Crystal  System  Theory  Remark  Binding energy of H (positive for bound) referenced to the H interstitial 4.9 Å deep in 4H-SiC, EF at the conduction-band minimum of 4H-SiC [eV]
a C vacancy with added H near the interface of nitrided SiO2 on the polar faces of 4H-SiC  3.8 Å into the 4H-SiC from interface 1, the Si face, (0001), of 4H-SiC against nitrided SiO2  DFT-r2SCAN  one site in one model; the passivant doesn't stay bonded at the defect; the defect moves or rebonds away from this site; not checked against measurements  0.89